crystal	system	functional	remark	result
gas-phase reaction [Be(NMe2)2]2 → 2 Be(NMe2)2	-	a collision-limit estimate on r2SCAN-D4//PBE0-D3(BJ)	not checked against measurements	log10(k∞,max/s⁻¹) at 200 °C -4.9; log10(k∞,max/s⁻¹) at 300 °C -0.6; log10(k∞,max/s⁻¹) at 400 °C 2.4
the gas-phase reaction AlMe3(thf) → AlMe3 + THF	thf: tetrahydrofuran	a collision-limit estimate on CCSD(T)//PBE0-D3(BJ)	not checked against measurements	log10(k∞,max/s⁻¹) at 200 °C 7.8; log10(k∞,max/s⁻¹) at 300 °C 9.6; log10(k∞,max/s⁻¹) at 400 °C 10.8
gas-phase reaction PMe2(NCO) → PMe2 + NCO	-	a collision-limit estimate on CCSD(T)//PBE0-D3(BJ)	not checked against measurements	log10(k∞,max/s⁻¹) at 200 °C -22.7; log10(k∞,max/s⁻¹) at 300 °C -15.5; log10(k∞,max/s⁻¹) at 400 °C -10.4
gas-phase reaction Si(NEt2)(OMe)3 → Si(OMe)3 + NEt2	-	a collision-limit estimate on PBE0-D3(BJ)	not checked against measurements	log10(k∞,max/s⁻¹) at 200 °C -23.9; log10(k∞,max/s⁻¹) at 300 °C -16.2; log10(k∞,max/s⁻¹) at 400 °C -10.8
gas-phase reaction SiMe3(NC4H8) → SiMe2(NC4H8) + Me	NC4H8: pyrrolidino	a collision-limit estimate on ωB97M(2)//PBE0-D3(BJ)	not checked against measurements	log10(k∞,max/s⁻¹) at 200 °C -23.9; log10(k∞,max/s⁻¹) at 300 °C -16.5; log10(k∞,max/s⁻¹) at 400 °C -11.3
gas-phase reaction CuF2 → CuF + F	-	a collision-limit estimate on ωB97M-V//PBE0-D3(BJ)	not checked against measurements	log10(k∞,max/s⁻¹) at 200 °C -23.2; log10(k∞,max/s⁻¹) at 300 °C -16.2; log10(k∞,max/s⁻¹) at 400 °C -11.4
gas-phase reaction MnCp(CO)2(NCMe) → MnCp(CO)2 + MeCN	NCMe: acetonitrile	a collision-limit estimate on ωB97M(2)//PBE0-D3(BJ)	not checked against measurements; far from the other functionals; a ground state's spin is unsure	log10(k∞,max/s⁻¹) at 200 °C -3.7; log10(k∞,max/s⁻¹) at 300 °C 0.2; log10(k∞,max/s⁻¹) at 400 °C 3.0
gas-phase reaction SbBr3 → SbBr2 + Br	-	a collision-limit estimate on PBE0-D3(BJ)	not checked against measurements	log10(k∞,max/s⁻¹) at 200 °C -12.7; log10(k∞,max/s⁻¹) at 300 °C -7.5; log10(k∞,max/s⁻¹) at 400 °C -3.9
gas-phase reaction AsH2(NCO) → AsH2 + NCO	-	a collision-limit estimate on CCSD(T)//PBE0-D3(BJ)	not checked against measurements	log10(k∞,max/s⁻¹) at 200 °C -15.9; log10(k∞,max/s⁻¹) at 300 °C -10.0; log10(k∞,max/s⁻¹) at 400 °C -5.9
gas-phase reaction ZrCl3(NHtBu) → ZrCl3 + NHtBu	-	a collision-limit estimate on ωB97M-V//PBE0-D3(BJ)	not checked against measurements	log10(k∞,max/s⁻¹) at 200 °C -24.8; log10(k∞,max/s⁻¹) at 300 °C -17.0; log10(k∞,max/s⁻¹) at 400 °C -11.6
the gas-phase reaction [Zn(CF3)2]2 → 2 Zn(CF3)2	-	a collision-limit estimate on PBE0-D3(BJ)	not checked against measurements; the dimer is a loose pair; at the collision or kT/h limit	log10(k∞,max/s⁻¹) at 200 °C 13.0; log10(k∞,max/s⁻¹) at 300 °C 13.1
the gas-phase reaction MgCl(OtBu) → MgCl + OtBu	-	a collision-limit estimate on ωB97M-V//PBE0-D3(BJ)	not checked against measurements	log10(k∞,max/s⁻¹) at 200 °C -25.9; log10(k∞,max/s⁻¹) at 300 °C -18.1; log10(k∞,max/s⁻¹) at 400 °C -12.7